DFT results

1. tetragonal Pr2MgGe2 in P4/mbm, no. 127: DFT (PBE) shear modulus of elasticity 45 GPa, elastic modulus 109 GPa
2. tetragonal RbHg2F6 in P4/mmm, no. 123: r2SCAN meta-GGA shear modulus of elasticity 21 GPa, elastic modulus 56 GPa
3. elpasolite Cs2NaEuF6: r2SCAN meta-GGA shear modulus of elasticity 19.7 GPa, elastic modulus 50 GPa
4. orthorhombic GdIr4Zn in Cmmm, no. 65: r2SCAN meta-GGA shear modulus of elasticity 69 GPa, elastic modulus 187 GPa
5. rhombohedral Gd2Rh6B in R3m, no. 160: r2SCAN meta-GGA shear modulus of elasticity 58 GPa, elastic modulus 158 GPa
6. monoclinic YZrTaO6 in Pc, no. 7, NSP calculation: r2SCAN meta-GGA shear modulus of elasticity 77 GPa, elastic modulus 202 GPa
7. tetragonal Mo2TcB2 in P4/mbm, no. 127: r2SCAN meta-GGA shear modulus of elasticity 169 GPa, elastic modulus 433 GPa
8. EuIrP in P213: r2SCAN meta-GGA shear modulus of elasticity 32 GPa, elastic modulus 87 GPa
9. LiYMg2 in Fm-3m: r2SCAN meta-GGA shear modulus of elasticity 12 GPa, elastic modulus 31 GPa
10. orthorhombic PtAu7In2 in Amm2, no. 38, NSP calculation: r2SCAN meta-GGA shear modulus of elasticity 18 GPa, elastic modulus 53 GPa
11. triclinic BeAl2VO6 in P-1, no. 2: r2SCAN+U shear modulus of elasticity 112 GPa, elastic modulus 284 GPa
12. tetragonal Li4IrO5 in I4/m, no. 87: r2SCAN meta-GGA shear modulus of elasticity 63.4 GPa, elastic modulus 151 GPa
13. cubic La3TlC in Pm-3m, no. 221: r2SCAN meta-GGA shear modulus of elasticity 39 GPa, elastic modulus 96 GPa
14. monoclinic Pd13Ga5 in C2/m, no. 12: DFT (PBE) shear modulus of elasticity 48.8 GPa, elastic modulus 132 GPa
15. tetragonal CoAu2Ga6 in I4/mmm, no. 139: r2SCAN meta-GGA shear modulus of elasticity 28 GPa, elastic modulus 77 GPa
16. Sc3Co3Ge2Si in P-62m: r2SCAN meta-GGA shear modulus of elasticity 78 GPa, elastic modulus 193 GPa